DFT results

* H adatom on Mo(321) already carrying 7.2 C atoms/nm², surface cell area 1.11 nm²: r2SCAN+rVV10//rev-vdW-DF2 (remark: the same calculation in rev-vdW-DF2 missed its lab check on clean surfaces; the surface itself rearranges) H₂(g)-referenced formation energy -0.76 eV, adsorption energy difference from the bare surface (positive if weaker) 0.14 eV
* triclinic ordered Hf₀.₅Zr₀.₅O₂ (P1̄), substitutional C impurity at the Hf site (C_Hf), alloy with ordered site occupancies: r2SCAN meta-GGA (remark: this charge state isn't settled) carbon Bader net charge at a total defect charge of +4 2.34 e, carbon Bader net charge at a total defect charge of +3 2.37 e, carbon Bader net charge at a total defect charge of +1 2.36 e
* MoOCl₂(ad) → MoOCl(ad) + Cl(ad) on β-Mo₂N(001) (Mo/N-terminated): optB88-vdW//rev-vdW-DF2 (remark: this method puts whole depositions too far uphill) surface reaction energy ΔE, each adsorbate in its own cell -0.51 eV
* the gas-phase ligand exchange WOF4 + Si2H6 → WH(O)F3 + SiH3SiH2F: PBE0-D3(BJ)//ωB97X-D3(BJ) (ωB97X-V for some structures) (remark: not checked against measurements) ΔH‡(298 K) relative to separated reactants on the singlet surface 78.5 kJ/mol
* freestanding HfO₂ membrane with (101) faces and 6 cation layers, derived from the tetragonal P42/nmc polymorph, indexing cell: 3.6 × 3.6 × 5.2 Å, surfaces: bare, defects per 45 Å² cell: 2 Al_Hf and 1 V_O, dopant position: second cation layer: r2SCAN+rVV10 (remark: not checked against measurements; the doped film is only metastable; the k-mesh can miss a band edge) ionization energy of the surface near the dopants 6.32 eV, ionization energy I of the face farther from the dopants 7.15 eV, dopant-side electron affinity 2.45 eV, E_vac − E_CBM at the far surface 3.29 eV, calculated band gap Eg (counting any surface states) 3.87 eV
* amorphous InGaZnO₄, O atom (bonded to 3 In; 2.27 Å from the defect) at interstitial H (charge +1; as a hydroxyl; nearest metals In at 2.4 Å, In at 2.6 Å, Ga at 2.9 Å, In at 3.0 Å and Ga at 3.1 Å): r2SCAN meta-GGA (remark: such values missed their lab check; a learned potential made the glass) NQCC C_Q for ¹⁷O 4.48 MHz, asymmetry ηQ of the quadrupole coupling tensor 0.30
* tetragonal YPd₂Si₂ (I4/mmm): RPBE (remark: not checked against measurements) electron-phonon coupling constant λ 0.377, λtr along the a axis 0.428, transport electron-phonon coupling constant λtr along c 0.376, ω_log 15.9 meV
* amorphous SiO₂ surface with an OH density of 4.1 nm⁻², reaction [C11H19O2]* + RuO4 → [C11H19O2]O2RuO2* at a full inhibitor layer of 2,2,6,6-tetramethyl-3,5-heptanedione (enol) (bound by Hthd + OH* → C11H19O2* + H2O; 1.4 per nm²), less one molecule per cell,, 1.45 nm² surface unit cell, gas-phase pressure of 10 Pa: transition-state theory on optB88-vdW//r2SCAN+rVV10 (remark: not checked against measurements; an unconfirmed saddle; one patch of a glass that a learned potential made; other bonds change too; the product can fall back, so it assumes a further step that takes 1 s; the slab has a lower form; with estimated vibrations) log10(net TOF / s⁻¹) at 150 °C, without competing reactions 1.6, log10(net TOF / s⁻¹) at 250 °C, without competing reactions -0.9, log10(net TOF / s⁻¹) at 350 °C, without competing reactions -2.7
* magnesium oxide, Co in an interstitial position (Coᵢ): HSE06 hybrid DFT (remark: a lower state may be missing; less sure for a partly filled d or f shell; the host's gap may be too narrow; this method missed its lab check) ε(2+/3+) − Ev 0.41 eV, Ec − ε(2+/3+) 6.13 eV, ε(+/2+) − Ev 2.65 eV, Ec − ε(+/2+) 3.88 eV, ε(0/+) − Ev 5.03 eV, Ec − ε(0/+) 1.51 eV
* the (130) twin boundary in monoclinic HfO2: GGA-PBEsol (remark: from thin grains and few k-points, so it can be tenths of an eV off; a lower structure may exist) topmost occupied level with respect to the bulk VBM 0.17 eV, lowest empty level relative to the bottom of the bulk conduction band 0.12 eV
* amorphous Ta₂O₅ surface with an OH density of 4.7 nm⁻², HfCl4 adsorbed on a full inhibitor layer of butylphosphonic acid (bound by BuPO3H2 + OH* → PC4H10O3* + H2O; 4.7 per nm²), 1.27 nm² supercell: optB88-vdW//r2SCAN+rVV10 (remark: not checked against measurements; one patch of a glass that a learned potential made; the slab has a lower form) non-dissociative adsorption energy (negative if bound) -0.66 eV
* hexagonal V₂GaC (P6₃/mmc): LAK (remark: not checked against measurements) a-axis ρ₀λ figure of merit in the constant-mean-free-path approximation 9.75 ×10⁻¹⁶ Ω m², product of bulk resistivity and electron mean free path for current along c, with constant mean free path 21.1 ×10⁻¹⁶ Ω m², direction-averaged ρ₀λ product (constant mean free path approximation) 11.9 ×10⁻¹⁶ Ω m²
* pristine Cu(111), reaction [C4H9O3P]H* + RuO4 → [C4H9O3P]RuO3(OH)* at a full inhibitor layer of butylphosphonic acid (bound by BuPO3H2 → PC4H10O3* + ½ H2; 5.4 per nm²), less one molecule per cell,, 1.48 nm² surface unit cell, gas-phase pressure of 10 Pa: transition-state theory on rev-vdW-DF2//r2SCAN+rVV10 (remark: not checked against measurements; from a constrained structure, not a true saddle; its electronic state is in doubt; the adsorbed precursor is ionized, so this holds only at about one per cell; the rate leaves out the wait in a deeper state, so may be far too fast; the reference layer relaxed to a lower form; the top may be a constrained point on the way into the layer; with estimated vibrations) Arrhenius parameter Ea for the rate constant from the adsorbed state at 250 °C 0.90 eV, lg(k/s⁻¹) for the reaction starting from the adsorbed state, 250 °C 3.4
* single W adatom on a pseudomorphic W overlayer one atomic layer thick on Ru(0001): r2SCAN+rVV10 (remark: not checked against measurements; the added element's arrangement is assumed) lowest hopping diffusion barrier 0.249 eV
* Ti-alloyed polar Pca2₁ Hf₀.₅Zr₀.₅O₂ with Ti on 6.25% of cation sites, epitaxially strained to the (111) plane of the polar phase at -3% biaxial strain, in its own lowest-energy orientation, single Hf₁₅Zr₁₅Ti₂O₆₄ SQS: r2SCAN+rVV10 V/N_cation 32.04 Å³, (σxx + σyy)/2 with z along the plane normal, tensile positive -13.4 GPa
* gas-phase dissociation AlMe(NCO) → Al(NCO) + CH3: PBE0-D3(BJ)//ωB97X-D3(BJ) (remark: not checked against measurements) D_0 1.63 eV
* Si(100)-(2×1), with one Cl on each dimer atom, surface Si atom (bonded to 3 Si, and to Cl of the adsorbate; 3.1 Å below the adsorbate-free surface's top heavy atom) beside reacted ClF3 (split into Cl (on Si) and 3 × F (on Si)), coverage 0.85 per nm²: r2SCAN ΔSCF on r2SCAN+rVV10 geometries (remark: other products may be lower) BE(Si 2p3/2) relative to E_vac of the surface prior to adsorption (single-line experimental calibration) 105.73 eV, Si 2p3/2 core-level shift with respect to the substrate line 0.80 eV, initial-state contribution to the Si 2p3/2 core-level shift relative to the substrate peak 0.66 eV, final-state (screening) contribution to the Si 2p3/2 binding energy shift from the substrate line 0.14 eV
* product complex for MoCl₅ + Si(NH₂)₃ → MoCl₄ + SiCl(NH₂)₃ in the gas phase, triplet; second reactant: a molecular model of a K centre, which is a threefold Si with an unpaired electron; surface modeled: silicon nitride: PBE0-D3(BJ)//ωB97X-D3(BJ) (ωB97X-V for some structures) (remark: not checked against measurements) enthalpy relative to the separated reactants at 298 K -434.7 kJ/mol
* rutile SnO2 (P42/mnm), vacancy of Sn next to interstitial H, charge -2, spin 1/2, about C1 symmetry, nucleus: Sn with 6 O at 1.95 to 2.09 Å, 4.74 Å from the atom with the most spin: r2SCAN on HSE06 geometries (remark: the isotropic part lacks core polarization) ¹¹⁹Sn isotropic hyperfine parameter 19.1 MHz, anisotropic ¹¹⁹Sn hyperfine coupling constant b (A∥ = a + 2b) -1.52 MHz
* substrate-free ZrO₂ film with a thickness of 6 cation layers, cut parallel to the (001) plane of the polar Pca21 crystal, P ∥ c, 4 H₂O(ads) per face and 1 H⁺ transferred (+ face → − face) per 27 Å² cell: r2SCAN+rVV10 (remark: not checked against measurements) average bond distance in metal layer 1 counting from the positively polarised surface 2.147 Å, average bond distance in metal layer 2 counting from the positively polarised surface 2.150 Å, average bond distance in metal layer 3 counting from the positively polarised surface 2.149 Å, average bond distance in metal layer 4 counting from the positively polarised surface 2.149 Å, average bond distance in metal layer 5 counting from the positively polarised surface 2.150 Å, average bond distance in metal layer 6 counting from the positively polarised surface 2.146 Å
* isolated system of one neutral niobium atom and one neutral iridium atom, lowest state found, E(AB) − E(A) − E(B): scalar-relativistic r2SCAN (remark: not checked against measurements) V(r = 0.8 Å) 651.8 eV, V(r = 0.9 Å) 385.5 eV, V(r = 1 Å) 229.9 eV
* amorphous InZnO_x (In/Zn = 1/1), In atom (bonded to 6 O; 3.75 Å from the defect) at interstitial H (charge -1; as H on metal; nearest metals In at 1.8 Å, In at 2.0 Å, In at 2.9 Å, In at 2.9 Å and In at 3.0 Å): LAK on r2SCAN geometries (remark: such values missed their lab check, which had only other elements; a learned potential made the glass; usually not the lowest form at this charge) ¹¹⁵In NQCC (C_Q) -131 MHz
* Σ25 (534)/[112̄] symmetric tilt boundary in a bcc Fe bicrystal: r2SCAN meta-GGA (remark: r2SCAN probably overstates its magnetism) distance from the center of the largest interstitial hole to the nearest nucleus 1.86 Å
* amorphous multicomponent oxide with In, Ga and Zn cations in a mole ratio of 2:1:1, O atom (bonded to 2 In, 1 Ga and 1 Zn; 3.06 Å from the defect) at interstitial H (charge -1; as H on metal; nearest metals Zn at 1.5 Å, Ga at 2.1 Å, In at 2.6 Å, In at 3.2 Å and Ga at 3.5 Å): LAK on r2SCAN geometries (remark: such values missed their lab check; a learned potential made the glass; usually not the lowest form at this charge) NQCC C_Q for ¹⁷O -2.24 MHz